Simulation summary

TaNb3N4 in Imm2, -2.4% biaxial strain in the (001) plane
functional: DFT (PBEsol)
calculated energy gap: 0.0 eV